Computed values

W3ZrHf2N6 (No. 143) by DFT-LDA (remark: doubtful: it includes the strain energy of another functional's geometry) → energy of mixing from HfWN2 and ZrWN2 in the P-6 structure 3.613 meV/atom